Computed values

Q: What does r²SCAN+rVV10 give for Mg-substituted m-phase HfO2 (P21/c) with a Mg cation fraction of 3.12% and a compensating O-vacancy fraction of 1.56% (-3% biaxial strain relative to the polar phase's (111) plane, lowest-energy orientation for this phase, one Hf31MgO63 SQS cell) (remark: the monoclinic phase is strongly distorted)?
A: The mean Bader charge of Mg is 1.76 e, the mean Bader charge of Hf is 2.72 e and the mean Bader charge of O is -1.37 e.

Task: estimate the HSE06 on r²SCAN geometries result for an O atom (bonded to 2 In, 1 Ga and 1 Zn at 1.97 to 2.24 Å) in amorphous InGaZnO4 (cooled at 3 K/ps) (defect-free, quenched sample 8) (remark: such values missed their lab check; a learned potential made the glass; the sign means little, as η is near 1).
Answer: quadrupole coupling C_Q of ¹⁷O -2.01 MHz

Task: estimate the PBE0-D3(BJ)//ωB97X-D3(BJ) result for dissociative electron ionisation of isolated Pt(CO)2(PH3) (products: Pt(CO)2, PH3⁺, 2 e⁻) (remark: not checked against measurements).
Answer: thermochemical threshold energy at 0 K 10.72 eV

Q: What does RPBE give for Cr diffusion along the Σ7 (321)[-111] symmetric tilt grain boundary in fcc Au (remark: the same calculation in r2SCAN missed its lab check; may depend on the cell's width)?
A: The migration barrier of the pair of substitutional Cr and a vacancy on Au sites (along [1-45]) is 0.56 eV, the migration barrier of the Cr interstitial or interstitialcy (along [-111]) is 0.56 eV and the migration barrier of the Cr interstitial or interstitialcy (along [1-45]) is 0.56 eV.